First-principles data

compound & system & method & remark & result \\
\hline
bare silicon (001) wafer surface, 2×1 reconstructed & reaction Si2Cl6(g) → Si2Cl5* + Cl* (dissociative adsorption; the two halves go to the two atoms of one dimer) at whichever two nearby dimer atoms give the lowest path (bare Si and bare Si), periodic surface cell, 2.36 nm² & transition-state theory on HSE06-D3(BJ)//r2SCAN+rVV10 & r2SCAN+rVV10 missed its lab check on barriers; a lower path may exist & log10 of the number of barrier crossings per second per free site from the gas at 1 Torr, 400 °C 2.9; log10 of the number of barrier crossings per second per free site from the gas at 1 Torr, 600 °C 2.4; log10 of the number of barrier crossings per second per free site from the gas at 1 Torr, 800 °C 2.1; log10 of the number of barrier crossings per second per free site from the gas at 1 Torr, 1000 °C 1.9; log10(k/s⁻¹) from the adsorbed state at 400 °C 8.4; log10(k/s⁻¹) from the adsorbed state at 600 °C 9.3 \\
α-cristobalite SiO2(101) with 4.9 Q3 silanols (single Si-OH) per nm² & reaction O-AlMe(OiPr)* + O3 → O-Al(OiPr)(OOOMe)* (oxidant's insertion; following O-H* + AlMe2(OiPr) → O-AlMe(OiPr)* + CH4; the grafted Al is bonded to one O and one OH of the surface), periodic surface cell, 1.63 nm² & transition-state theory on HSE06-D3(BJ)//r2SCAN+rVV10 & not checked against measurements; a barrierless path may exist; a lower path may exist; one determinant describes ozone poorly & log10 of the number of barrier crossings per second per free site from the gas at 1 Torr, 100 °C 1.0; log10 of the number of barrier crossings per second per free site from the gas at 1 Torr, 200 °C 1.2; log10 of the number of barrier crossings per second per free site from the gas at 1 Torr, 300 °C 1.4; log10 of the number of barrier crossings per second per free site from the gas at 1 Torr, 400 °C 1.5; log10(k/s⁻¹) from the adsorbed state at 100 °C 10.0 \\